Simulation summary

compound; symmetry; case; method; remark; result; observed
Tl₂CeP₂S₇; P2₁/c; -; vdW-DF3-opt2; in its own antiferromagnetic order; net magnetic moment μ 0.00 μB/atom; -
lanthanum copper oxysulfide; P4/nmm; -; BEEF-vdW; -; formation enthalpy -2.07 eV per atom; -
alpha-InCl; P213; -; BLYP; it relaxed far from the starting structure; a 13.538 Å; a = 12.373 Å (β (yellow, cubic))
Li₂ZnGe; F4̄3m; r2SCAN-optimized structure; DD-r2SCANH with spin-orbit coupling; -; calculated direct band gap 1.11 eV; -